First-principles data

[r2SCAN+D3(BJ)-ATM] Ir2Pt6GeSi7 (Pm), neutral Pt vacancy (site 3 of 6), 32-atom cell: D(E) averaged from about 0.4 eV below to about 0.4 eV above E_F = 0.190 states/eV per atom